{"formula": "ZnInGaO4", "sg": "R3m", "case": "silver-for-indium substitution (AgIn), neutral defect with 2 unpaired electrons, host modeled as ordered", "xc": "HSE06", "on-site IFC of Ag (softest axis) [eV/Å²]": 13.1, "on-site force constant of Ag along the intermediate principal axis [eV/Å²]": 18.9, "on-site spring constant k_max of silver in the direction of greatest stiffness [eV/Å²]": 18.9}